Simulation summary

Calculations on a Ga atom (bonded to 4 O; 3.66 Å from the defect) at an O vacancy holding two H (charge +2; as one H on metal and a hydroxyl; the missing O was bonded to 1 In and 2 Zn; nearest metals Zn at 1.9 Å, Zn at 2.0 Å, In at 2.1 Å, In at 3.3 Å and Ga at 3.4 Å) in amorphous multicomponent oxide with In, Ga and Zn cations in a mole ratio of 3:1:2 with r2SCAN (remark: such values missed their lab check; a learned potential made the glass) yield a C_Q(⁷¹Ga) of -9.7 MHz and a ηQ of 0.86. With CCSD(T)//ωB97X-D3(BJ), we obtain for the gas-phase dissociative electron attachment e⁻ + SiMe2(OEt)2 → SiMe2(OEt) + OEt⁻ (remark: not checked against measurements) a 0 K thermochemical limit for the reaction of 3.61 eV. Calculations on the 13 non-hydroxyl O atoms (those within 4 Å of the defect) at interstitial H (charge +1; as a hydroxyl; nearest metals Ga at 2.4 Å, Ga at 2.5 Å, Ga at 2.5 Å, Ga at 2.6 Å and In at 3.2 Å) in In-Ga-O in the amorphous phase (In:Ga at. ratio 1:1) with r2SCAN (remark: not checked against measurements; a learned potential made the glass; without the cell's charged background, about 0.2 eV higher per unit of positive charge) yield a mean initial-state chemical shift in O 1s binding energy with respect to the same sites in the defect-free host of 0.13 eV. Calculations on the gas-phase protolysis NbCp(CO)4 + HCOOH → Nb(HCOO)(CO)4 + CpH with ωB97X-D3(BJ) yield an entropy of reaction at 298 K and 1 bar of 4.8 J/(mol K) and a zero-point vibrational energy contribution to the heat of reaction of -4.7 kJ/mol. Calculations on B on N's site in BN in F-43m (net spin 0 μB at charge +2 and 1 μB at charge +1) with DD-r2SCAN (remark: a lower electronic state was found; the spin is unsure; such values missed their lab check) yield an emission linewidth at 0 K for electron capture by the +2 charge state of 0.59 eV. Calculations on the reaction Mo((CH3)3CN)2(N(CH3)2)2* → Mo((CH3)3CN)2(CH3NCH2)(N(CH3)2)* + H* on Mo(321) precovered with 9.0 NH per nm² (1.67 nm² cell) with rev-vdW-DF2 (remark: this method missed its lab check on clean surfaces' barriers; the layer rearranges into a higher form than its reference, and a lower one may exist; it may split as it lands; the search may have missed a lower arrangement of the layer) yield an activation barrier relative to the adsorbed reactant of 0.72 eV. With RPBE, we obtain for a near-interface Hf-O bond (regular, non-defective) in the HfO2/Ge(001) stack (1.8 Å into the amorphous HfO2 from interface 1, the upper (001) face of Ge against HfO2, total charge 0, reaction: among the atoms of Hf-O + H2O, a step that breaks Ge-Ge, O-Hf, O-Hf, Hf-O and O-H and forms Ge-O, Hf-O, Hf-O and O-H) (remark: one path at one site in one model; a more direct path may be much lower; an end point may not be fully relaxed; the path dips below its start; not checked against measurements) a ΔE‡ (forward) of 1.65 eV. With HSE06 (relaxed in HSE06), we obtain for H interstitial in 1:2:4 (Ga:Sn:Zn) amorphous Ga-Sn-Zn oxide (mean of the values at the individual sites) (remark: a learned potential made the glass; not checked against measurements; a larger cell would probably lower r2SCAN's barrier at some sites) an Ea,min of the single hop from H on metal to hydroxyl, q = -1 of 0.90 eV. With LDA, we obtain for yttrium-doped HfO2 in the polar Pca2_1 phase, Y on 12.5% of cation sites with compensating V_O on 3.12% of O sites ((111) film, 0% biaxial strain, Hf28Y4O62 SQS cell, homogeneous polarization switching via Pbcm with O crossing the cation planes) (remark: not checked against measurements) an activation barrier for ferroelectric switching of 180.1 meV per formula unit, an energy of the switched state referenced to the as-built state, dopants staying on the same sites of 20.0 meV per formula unit and a ferroelectric polarization Ps along c, half of the total reversal 2P_s of 71.0 μC cm⁻². With RPBE, we obtain for Zr diffusion along the coincidence-site-lattice interface between Cu(111) and Ti(0001) (4:3 surface cells in registry, relative rotation 30°, titanium strained by -0.6% and -0.6%) (remark: the same calculation in r2SCAN missed its lab check; an idealized interface) a ΔE_sub of Zr relative to the most stable Zr state there of 0.00 eV, an energy of the Zr_Cu–V_Cu pair relative to the most stable Zr state there of 0.35 eV and a ΔE_int for Zr (interstitial or interstitialcy, relative to the most stable Zr state there) of 0.49 eV. Calculations on a Ga atom (bonded to 4 N at 1.92 to 1.95 Å; 3.8 Å from the defect's centre; 6.2 Å into the GaN from the interface at the Ga face (0001) of GaN) at interstitial H (charge -1; 2.9 Å into the GaN from the interface at the Ga face (0001) of GaN) in a stack of commensurately strained Al0.25Ga0.75N on (0001) GaN with HSE06 ΔSCF (remark: atoms' shifts narrowly missed their lab check; one small model of the interface; the alloy is an ordered stand-in) yield a Ga 2p CLS vs. the mean BE in the defect-free GaN interior of -0.45 eV. Calculations on (0001)-oriented wurtzite Ga0.67Sc0.33N between short-circuited nitrogen-terminated VN(111) electrodes (thickness = 8 cation planes, lower-concentration cation in ordered zigzag chains, misfit strain applied to the rock-salt VN electrodes, abrupt interfaces and a single domain assumed) with RPBE on r2SCAN+rVV10 geometries (remark: not checked against measurements; an electrode reconstructed) yield an internal electric field along the film normal (positive along the polarization) of -1.9 MV/cm. Calculations on S-substituted monoclinic WO3(001) (5.5 O/nm² replaced, initially bare surface) (simulation cell with a 1.08 nm² cross-section parallel to the surface) with r2SCAN+rVV10 (remark: from a provisional projection) yield a mean S-W ICOHP for added S bonded to 1 W of -8.46 eV and a mean S-W bond order (ICOBI) for added S bonded to 1 W of 2.00. With CCSD(T)//ωB97X-D3(BJ), we obtain for the gas-phase conversion of SiCl(CH3)(OCH3)2 to SiCl(OCH3)3 via protonolysis by CH3OH with release of CH4 (remark: the same calculation in ωB97M-V missed its lab check on activation energies) an activation enthalpy at 298 K relative to the separated reactants on the singlet surface of 158.9 kJ/mol. Calculations on the reaction Al-N + H2 → Al-H + H-N of one molecule with one Al-N bond in amorphous Al3O3N (at the bond with the lowest transition state found) with r2SCAN+rVV10 (remark: barely checked against measurements; a learned potential made the glass; probably about 0.2 eV too low, to judge by coupled cluster on molecules; the search is unsure in glasses with a metal) yield an energy barrier relative to the most stable pre-reaction complex at the bond of 0.56 eV. Calculations on tin-doped α-Ga2O3 (R-3c), 3.12% Ga-site substitution, 1.3×10²¹ cm⁻³ (periodic charge-neutral doping, pristine r2SCAN lattice constants, SOC not included) with LAK on r2SCAN geometries (remark: the same calculation in HSE06 missed its lab check) yield an optical mass m_opt of the unperturbed host bands filled to the same electron concentration of 0.438 m_0 and an unscreened plasma energy of the undoped host in the rigid-band approximation at the same electron concentration of 2.02 eV. Calculations on an added N atom (bonded to 1 H at 1.02 Å and 3 In at 2.14 to 2.18 Å; 1.2 Å into the amorphous InGaZnO4 from the interface) at an O vacancy with added NH (charge 0; 1.6 Å into the amorphous InGaZnO4 from the interface) in a stack of SiO2 on InGaZnO4 (both amorphous) with HSE06 ΔSCF (remark: atoms' shifts narrowly missed their lab check; one small model of the interface) yield a N 1s photoelectron binding energy Eb (from the a-InGaZnO4 valence-band top, scale anchored to one experimental line) of 395.19 eV. Calculations on an added Hf atom in a-SiN:H (H content 20 at.%) (charge state 0, averaged over the lowest-energy site in each cell) with HSE06 on r2SCAN geometries (remark: not checked against measurements; the glass is a bond-switching model; the glass settled further in some cells) yield an E_sol vs. isolated Hf atom of -6.78 eV. Calculations on a substitutional Mn impurity at the Ga site in gallium(III) arsenide (GaAs) (charge 0, spin 2, about C3v symmetry, nucleus: As with 3 Ga at 2.43 to 2.44 Å and 1 Mn at 2.50 Å, 2.5 Å from the atom with the most spin, mean of 3 alike) with PBEsol on HSE06 geometries yield a ⁷⁵As nuclear quadrupole coupling constant of -73.4 MHz and a N↑ − N↓ in the atom's Voronoi cell of 0.012 electrons. Calculations on polar orthorhombic (Pca21) ZrO2 with Ca on 3.12% of the cation sites and Nb on 6.25% of the cation sites (at zero stress, one Zr29Nb2CaO64 SQS realization, spatially uniform switching, roles of polar and spacer layers exchanged) with HSE06 on r2SCAN+rVV10 geometries (remark: the band's highest image may be no saddle; another path to the same state is lower) yield a calculated bandgap energy (at the transition state) of 5.2 eV. Calculations on the complex formed by a substitutional Y impurity at the Zr site and a substitutional Y impurity at the Zr site in zirconium orthosilicate (ZrSiO4) in I4_1/amd, #141 (charge -1, spin 1/2, about Cs symmetry, nucleus: Zr with 8 O at 2.12 to 2.30 Å, 4.1 Å from the atom with the most spin) with r2SCAN on HSE06 geometries yield a ⁹¹Zr nuclear quadrupole coupling constant (NQCC) of -22.6 MHz and a N↑ − N↓ in the atom's Voronoi cell of -0.001 electrons. With DD-PBE0 on HSE06 geometries, we obtain for Sr on Ga's site in β-Ga2O3 in C2/m (charge +2, spin 3/2, on the Ga site with 6 O at a mean 2.00 Å, about Cs symmetry, nucleus: Ga with 4 O at 1.83 to 1.92 Å, 4.67 Å from the atom with the most spin, mean of 2 alike) (remark: a lower, rearranged state exists; a state with opposed spins is lower; the ground state is unsure; the sign means little, as η is near 1) a CQ(⁶⁹Ga) of 26.0 MHz. Calculations on the Σ3 (111)[1-10] symmetric tilt CSL boundary in CsCl-type NiAl with Al substituted by Ta (area per solute atom of 0.57 nm²) with RPBE (remark: not checked against measurements; the fracture surfaces are metastable) yield a Δ(2γ_int) per solute atom in the Rice-Wang model, solute in the as-cleaved position (negative = embrittling) of 1.19 eV. With PBEsol ΔSCF on r2SCAN+rVV10 geometries, we obtain for a C atom (bonded to 2 O, and to N and 2 Ta of the surface) of intact adsorbed CO2 on TaN(100) (cubic, clean, distorted) (θ = 0.65 nm⁻²) (remark: its lab check passed, but had no case like this; the thin slab distorts; the surface is metastable, as it has a lower form; the slab is probably too thin, so it may be 0.4 eV off; a bond of the surface opens) an EB(C 1s) (EF = 0, calibrated to one experimental line) of 287.07 eV. With r2SCAN+rVV10, we obtain for a monolayer of AlGaTe3 adopting the α-In2Se3 structure, layer sequence Te–Ga–Te–Al–Te from top to bottom (the polar form is the one with its fourfold metal below, in a form with sixfold metals and the middle anion off-centre, on the polar form's lattice) (remark: not checked against measurements; the gap closes away from the polar form, so it's sensitive to the k-mesh; the polar form is unstable) an energy difference ΔE with respect to the polar phase of 1.12 meV per 5-atom cell. Calculations on an ordered monolayer of the carboxylic acid C13H23F3O2 (R-COOH → RCOO* + ½ H2, R = 12,12,12-trifluorododecyl) on pristine (110) facet of W (2-molecule cell, 4.04 molecules/nm²) with BEEF-vdW on rev-vdW-DF2 geometries (remark: not checked against measurements) yield a bare-substrate work function of 5.07 eV. With r2SCAN+rVV10, we obtain for an unsupported (100) nanosheet comprising 6 cationic layers of orthorhombic Pca21-ZrO2 (polar axis c, 1×2 cell, bare, 1 Be for Zr and 1 O vacancy per 51 Å² cell, dopants in the middle layers) (remark: not checked against measurements; the doped film is only metastable) a dopant-induced mean bond-vector change of cation layer 1 (counted from each surface and averaged over both faces) of 0.17 Å, a dopant-induced mean bond-vector change of cation layer 2 (counted from each surface and averaged over both faces) of 0.23 Å and a dopant-induced mean bond-vector change of cation layer 3 (counted from each surface and averaged over both faces) of 0.40 Å. Calculations on the aqueous conversion of [CdBr(H2O)5]⁺ (distorted octahedral, singlet) to [CdBr(H2O)3]⁺ (tetrahedral, singlet) (balancing H2O in the liquid state) with r2SCAN-D4/SMD//B3LYP-D4 with no outer waters (remark: not checked against measurements) yield a standard Gibbs energy difference (products − reactants) at 25 °C of 20.2 kJ/mol. With r2SCAN, we obtain for a free-standing (100) slab, 0.42 nm thick, of Cu3Al in Pmmn, #59 (setting with b longer than a, 2-atomic-layer film) a relaxed interlayer spacing d_1,2 (layers numbered from the top) of 2.119 Å. With r2SCAN+rVV10, we obtain for a freestanding (001)-oriented monoclinic Hf0.5Zr0.5O2 (P21/c) thin film with a thickness of 6 cation layers (Hf and Zr in alternate planes, 2×1 cell, bare, doped with 1 La for Hf and 1 F for O per 53 Å² cell, dopants in the outermost cation layer at the face with the lower vacuum level before doping) (remark: not checked against measurements) a closest La···F contact distance of 2.70 Å and a mean change of the bond vectors well away from the dopants of 0.00 Å. Calculations on an O atom (bonded to 2 In and 1 Ga; 1.63 Å from the defect) at interstitial H (charge +1; as a hydroxyl; nearest metals In at 2.6 Å, In at 2.6 Å, Ga at 2.6 Å, Ga at 2.7 Å and In at 3.0 Å) in amorphous multicomponent oxide with In, Ga and Zn cations in a mole ratio of 3:2:1 with LAK on r2SCAN geometries (remark: such values missed their lab check; a learned potential made the glass) yield an oxygen-17 quadrupolar coupling C_Q of 2.79 MHz. Calculations on the etch step Cl(g) → Cl (on its neighbour Si), with the surface's Si-Si parted (the first reaction of Cl• near the C-Si back bond of (*Si)2CCl2; once the site has reacted with 1 Cl2; C in place of the reacting Si atom) on silicon (100)-(2×1) with a single chlorine on each dimer atom (simulation cell with a 1.18 nm² cross-section parallel to the surface) with HSE06-D3(BJ)//r2SCAN+rVV10 (remark: this method missed its lab check on barriers; a lower path may exist; another bond may react more easily; includes the strain of a crowded layer; its electronic state is in doubt; semilocal DFT tends to lower or remove radicals' barriers; the etchant has already bound at the start; the path was followed in a higher electronic state; the saddle covers only part of the step; the saddle may be that of another motion) yield a reverse reaction barrier of 1.45 eV.